DFT results

formula  theory  remark  result
amorphous Zn65Ga20Ge15 oxide  r2SCAN+rVV10  a learned potential made the glass  average Ga Born effective charge Z* 2.87 e; average Ge Born effective charge Z* 3.29 e; average O Born effective charge Z* -1.96 e; average Zn Born effective charge Z* 2.13 e
Si0.24Te0.26Se0.5 glass  r2SCAN+rVV10  a learned potential made the glass; this method failed its lab check; its conductivities tend to be low  harmonic (Allen-Feldman) thermal conductivity at 600 K 0.129 W m-1 K-1